{"formula": "Li₂Ge₂O₅", "sg": "No. 31", "case": "temperature: 300", "xc": "Boltzmann equation in PET-MAD, on a structure that the potential relaxed and DFT didn't", "isotropic average of the lattice thermal conductivity κl at 300 K from MLP-based BTE calculations [W m-1 K-1]": 7.56, "largest principal value of the lattice thermal conductivity tensor at 300 K (machine learning interatomic potential, phonon BTE) [W m-1 K-1]": 9.14, "lowest principal lattice thermal conductivity (LTC) at 300 K from a phonon BTE calculation with a machine learning potential (MLP) [W m-1 K-1]": 4.63, "MLIP-based Boltzmann-transport lattice thermal conductivity anisotropy (highest/lowest direction) at 300 K": 1.97, "orientation-averaged phonon thermal conductivity at 300 K excluding phonon-isotope scattering (BTE with MLIP force constants) [W m-1 K-1]": 7.67, "phonon ⟨Γ/ω⟩ at 300 K (MLIP, BTE) [%]": 2.7}